r2SCAN run on PSb2Y3 (P-3m1), +0.75% biaxial strain in the (0001) plane finished: calculated band gap = 0.00 eV